DFT results

Ta2VIr3Ge3 (Imm2) was studied in r2SCAN with the gap of HSE06, with independent particles, where its 365 nm k value of the film equals 2.33 and its real part of the film's complex refractive index at 365 nm equals 4.00.
Within r2SCAN with the gap of HSE06, with independent particles, NiSi3P4 (Pmc21) is found to have a 365 nm k value of the film of 2.67 and a real part of the film's complex refractive index at 365 nm of 3.66.
Within r2SCAN with the gap of HSE06, with independent particles, NiSi5P4 (P21) is found to have a 365 nm k value of the film of 2.17 and a real part of the film's complex refractive index at 365 nm of 3.63.
Within r2SCAN with the gap of HSE06, with independent particles, BiGeSe3 (R-3) is found to have a 365 nm k value of the film of 2.13 and a real part of the film's complex refractive index at 365 nm of 4.09.